Simulation summary

According to r²SCAN, Ga3PAs2 (Cmc2_1, No. 36) (using the Al3PAs2 cell parameters) has a calculated electronic band gap of 1.24 eV.

At the rVV10 level, C4O6 (P21/c) (at 4 GPa) shows an atomic volume of 9.7 Å^3/atom.

According to GGA-PBEsol, NaAgO2 (C2/c, No. 15) (remark: without LO-TO splitting) has a highest Γ-point phonon frequency of 582 cm-1.

According to PBEsol+D3(BJ), SrCuP (F-43m, No. 216) has a directionally averaged hole effective mass (harmonic mean) of 0.318 m_e.

According to r²SCAN+rVV10, Pb4ZnS2Te3 (R3m, No. 160) has a calculated electronic band gap of 0.85 eV.

At the HSEsol level, ZrSe2 (R-3m) (-1.5% biaxial strain in the (0001) plane) shows a calculated electronic band gap of 0.65 eV. Experiment gives unstrained ZrSe2 (P-3m1) a band gap of 1.2 eV.

According to GGA-PBEsol, Zn5S2SeTe2 (R3m, No. 160) (remark: doubtful) has a lattice thermal conductivity κ_L along c at 300 K of 5.369 W/(m K).

At the r²SCAN level, ordered Cd0.25Hg0.75Te (R3m, No. 160) shows an atomic volume of 35.4 Å^3/atom.